Simulation summary

tetragonal Bi₂OS₂ (P4/nmm)
functional: r2SCAN meta-GGA
optical dielectric constant calculated with r2SCAN: 13.69

tetragonal YAgTe₂ (P-42₁m)
functional: r2SCAN meta-GGA
optical dielectric constant calculated with r2SCAN: 9.74

orthorhombic Ca₃PbS₄ (Pmmm)
functional: r2SCAN meta-GGA
optical dielectric constant calculated with r2SCAN: 6.08

Ag2MgGeTe4 (I-4)
functional: r2SCAN meta-GGA
optical dielectric constant calculated with r2SCAN: 9.85

rhombohedral Ca₄ZnO₅ (R-3m)
functional: r2SCAN meta-GGA
optical dielectric constant calculated with r2SCAN: 3.77

Sc2Zr2O7 (C2/m)
functional: r2SCAN meta-GGA
optical dielectric constant calculated with r2SCAN: 3.86

tetragonal Ti₃SiO₈ (I-42m)
functional: r2SCAN meta-GGA
optical dielectric constant calculated with r2SCAN: 6.47

rhombohedral Sr₂Hf₇O₁₆ (R-3)
functional: r2SCAN meta-GGA
optical dielectric constant calculated with r2SCAN: 4.23

orthorhombic Rb₂SiAs₂ (Ibam)
functional: r2SCAN meta-GGA
optical dielectric constant calculated with r2SCAN: 5.44

monoclinic Mg(BF₄)F (C2/c)
functional: r2SCAN meta-GGA
optical dielectric constant calculated with r2SCAN: 1.81

Cu2MgSiTe4 (I-4)
functional: r2SCAN meta-GGA
optical dielectric constant calculated with r2SCAN: 9.72

orthorhombic ScSbS₃ (Pnma)
functional: r2SCAN meta-GGA
optical dielectric constant calculated with r2SCAN: 8.05

Tm₃Al₅O₁₂ garnet
functional: r2SCAN meta-GGA
optical dielectric constant calculated with r2SCAN: 3.37

tetragonal CuZn₂AlTe₄ (I-42m)
functional: r2SCAN meta-GGA
optical dielectric constant calculated with r2SCAN: 8.23

BiZn2O2(PO4) (Pnma)
functional: r2SCAN meta-GGA
optical dielectric constant calculated with r2SCAN: 3.81

orthorhombic PtSiSb (Pbca)
functional: r2SCAN meta-GGA
optical dielectric constant calculated with r2SCAN: 25.50